[MS-B86bl] V₃Al in P4/mmm, iron on the vanadium site (9-fold site), 1 out of 24 (remark: doubtful): DOS near E_F (about ±0.4 eV) = 0.696 states/eV per atom, spin polarisation in the vicinity of the Fermi level = 3.78 %, total spin magnetic moment of the cell = 3.041 μ_B, largest on-site spin moment = 1.602 μ_B